Calculated properties

[LDA] monoclinic Ni3Sb2Sn2 (Cm, monoclinic), (001) biaxial strain, ε_∥ = +2%, ε_⊥ = 0: average nearest-neighbor distance = 2.579 Å, shortest Sn–X distance (X in the first shell) = 2.538 Å, distance from tin to the furthest atom in its first coordination sphere = 3.001 Å
[GGA-PBE] BiS4SbSn, 2D sheet: average nearest-neighbor distance = 2.791 Å, vertical distance between the top and bottom atoms = 9.983 Å, unit cell dimension a = 4.022 Å, mean first-shell distance at the S site = 2.861 Å
[LDA] GeSi4C (Imm2), +2% uniaxial strain along [001], other dimensions held: average nearest-neighbor distance = 2.181 Å, shortest Ge–X distance (X in the first shell) = 2.125 Å, distance from germanium to the furthest atom in its first coordination sphere = 2.341 Å
[GGA-PBEsol] orthorhombic Ga3In5 (Pmmm, orthorhombic), +4.5% [001]/[010] shear strain: average nearest-neighbor distance = 3.061 Å, shortest Ga–X distance (X in the first shell) = 3.031 Å, distance from gallium to the furthest atom in its first coordination sphere = 3.462 Å
[GGA-PBEsol] orthorhombic MnOTe (Imm2, orthorhombic), (001) biaxial strain, ε_∥ = +2%, ε_⊥ = 0: average nearest-neighbor distance = 2.171 Å, shortest Te–X distance (X in the first shell) = 2.696 Å, distance from tellurium to the furthest atom in its first coordination sphere = 2.706 Å
[GGA-PBE] tetragonal Hf2N4Si (I-42d, tetragonal), same cell size and shape as Ge2SiN4: average nearest-neighbor distance = 1.819 Å, mean Hf-site bond distance (CN = 4) = 2.063 Å
[GGA-PBE] CdAlGaS4 (P2), +2% uniaxial strain along [100], other dimensions held: average nearest-neighbor distance = 2.333 Å, shortest Cd–X distance (X in the first shell) = 2.580 Å, distance from cadmium to the furthest atom in its first coordination sphere = 2.584 Å
[GGA-PBE] trigonal Co5Cu (P-3m1, trigonal), (0001) biaxial strain, ε_∥ = +1.6%, ε_⊥ = 0: average nearest-neighbor distance = 2.483 Å, shortest Cu–X distance (X in the first shell) = 2.533 Å, distance from copper to the furthest atom in its first coordination sphere = 2.593 Å
[GGA-PBEsol] rock salt lanthanum arsenide, uniaxial ε_[110] = +1.5%, ε_⊥ = 0: average nearest-neighbor distance = 3.055 Å, shortest As–X distance (X in the first shell) = 3.055 Å, distance from arsenic to the furthest atom in its first coordination sphere = 3.078 Å
[r²SCAN] YScInN3 (Cm), +1.5% shear strain between [001] and [010]: average nearest-neighbor distance = 2.287 Å, shortest Sc–X distance (X in the first shell) = 2.226 Å, distance from scandium to the furthest atom in its first coordination sphere = 2.441 Å
[GGA-PBE] hexagonal AsBeIn (P63/mmc, hexagonal), same cell size and shape as LiBeAs: average nearest-neighbor distance = 2.418 Å, mean In-site bond distance (CN = 12) = 2.893 Å
[r²SCAN] InGa4AlSb6 (Cm), +3% biaxial strain in the (001) plane, other dimensions held: average nearest-neighbor distance = 2.716 Å, shortest Sb–X distance (X in the first shell) = 2.686 Å, distance from antimony to the furthest atom in its first coordination sphere = 2.879 Å
[GGA-PBEsol] tetragonal GeO4Si (I-4m2, tetragonal), same cell size and shape as SnSiO4: average nearest-neighbor distance = 1.876 Å, mean Ge-site bond distance (CN = 6) = 1.963 Å
[LDA] orthorhombic O6Si2Zr (C222, orthorhombic), same cell size and shape as GeSi2O6: average nearest-neighbor distance = 1.615 Å, mean Zr-site bond distance (CN = 4) = 1.920 Å
[GGA-PBE] orthorhombic BaO6Ru2Sr (Imm2, orthorhombic), (001) biaxial strain, ε_∥ = +1%, ε_⊥ = 0: average nearest-neighbor distance = 2.145 Å, shortest Ba–X distance (X in the first shell) = 2.664 Å, distance from barium to the furthest atom in its first coordination sphere = 3.040 Å
[GGA-PBEsol] orthorhombic Mo2Ta2W (Fmmm, orthorhombic), uniaxial ε_[001] = +1.6%, ε_⊥ = 0: average nearest-neighbor distance = 2.744 Å, shortest Mo–X distance (X in the first shell) = 2.691 Å, distance from molybdenum to the furthest atom in its first coordination sphere = 3.230 Å
[r²SCAN] monoclinic Al4As2NP (Cm, monoclinic), (001) biaxial strain, ε_∥ = +3%, ε_⊥ = 0: average nearest-neighbor distance = 2.199 Å, shortest P–X distance (X in the first shell) = 2.340 Å, distance from phosphorus to the furthest atom in its first coordination sphere = 2.469 Å
[GGA-PBE] monoclinic CrO8V3 (C2/m, monoclinic), (100) biaxial strain, ε_∥ = +3%, ε_⊥ = 0: average nearest-neighbor distance = 1.933 Å, shortest O–X distance (X in the first shell) = 1.904 Å, distance from oxygen to the furthest atom in its first coordination sphere = 2.016 Å
[GGA-PBE] thallous iodide, 2D sheet, biaxial in-plane strain ε = +0.5%: average nearest-neighbor distance = 3.332 Å, vertical distance between the top and bottom atoms = 3.334 Å, shortest Tl–X distance (X in the first shell) = 3.332 Å, distance from thallium to the furthest atom in its first coordination sphere = 3.559 Å
[GGA-PBEsol] CaY2CrO6 (R-3), -3% biaxial strain in the (0001) plane, other dimensions held: average nearest-neighbor distance = 1.975 Å, shortest Cr–X distance (X in the first shell) = 1.887 Å, distance from chromium to the furthest atom in its first coordination sphere = 1.887 Å
[GGA-PBE] bcc barium metal (remark: doubtful): average nearest-neighbor distance = 4.352 Å, unit cell dimension a = 5.025 Å, mean Ba-site bond distance (CN = 8) = 4.352 Å [measured: a = 5.02 Å (bcc, 298 K)]
[LDA] cubic nickel (Fd-3m, cubic): average nearest-neighbor distance = 2.365 Å, unit cell dimension a = 6.325 Å, mean first-shell distance at the Ni site = 2.473 Å
[GGA-PBE] tetragonal Hf2O6PbSr (P4mm, tetragonal), same cell size and shape as PbSrTi2O6: average nearest-neighbor distance = 2.100 Å, mean Hf-site bond distance (CN = 5) = 1.976 Å
[GGA-PBE] monoclinic CdO4Sn3 (Cm, monoclinic), same cell size and shape as CdZn3O4: average nearest-neighbor distance = 2.060 Å, mean Sn-site bond distance (CN = 4) = 2.176 Å
[GGA-PBEsol] cubic NiSiV (F-43m, cubic), (111) biaxial strain, ε_∥ = +4.5%, ε_⊥ = 0: average nearest-neighbor distance = 2.373 Å, shortest V–X distance (X in the first shell) = 2.374 Å, distance from vanadium to the furthest atom in its first coordination sphere = 2.432 Å
[GGA-PBE] cassiterite (stannic oxide), (001) biaxial strain, ε_∥ = +2%, ε_⊥ = 0: average nearest-neighbor distance = 2.104 Å, shortest Sn–X distance (X in the first shell) = 2.104 Å, distance from tin to the furthest atom in its first coordination sphere = 2.144 Å
[r²SCAN] tetragonal AlHf2InO6 (P4/mmm, tetragonal), same cell size and shape as LiAlHf2O6: average nearest-neighbor distance = 2.136 Å, mean In-site bond distance (CN = 20) = 3.236 Å
[GGA-PBEsol] rhombohedral Li2NbO6Ta (R3, rhombohedral), uniaxial ε_[11-20] = +2.4%, ε_⊥ = 0: average nearest-neighbor distance = 1.939 Å, shortest Ta–X distance (X in the first shell) = 1.903 Å, distance from tantalum to the furthest atom in its first coordination sphere = 2.108 Å
[GGA-PBE] monoclinic GeSi3Ti2 (C2, monoclinic), +2.25% [100]/[010] shear strain: average nearest-neighbor distance = 2.566 Å, shortest Ge–X distance (X in the first shell) = 2.570 Å, distance from germanium to the furthest atom in its first coordination sphere = 2.857 Å
[LDA] SSe5Ti3, 2D sheet: average nearest-neighbor distance = 2.462 Å, vertical distance between the top and bottom atoms = 3.126 Å, unit cell dimension a = 3.407 Å, lattice constant b = 17.74 Å, mean Ti-site bond distance (CN = 6) = 2.490 Å
[GGA-PBEsol] cubic CoTi (Pm-3m, cubic), same cell size and shape as TiOs: average nearest-neighbor distance = 2.651 Å, mean Co-site bond distance (CN = 8) = 2.651 Å
[GGA-PBE] tetragonal Cu9InSbSn (P4mm, tetragonal), same cell size and shape as Ag9InSnSb: average nearest-neighbor distance = 2.644 Å, mean Cu-site bond distance (CN = 12) = 2.945 Å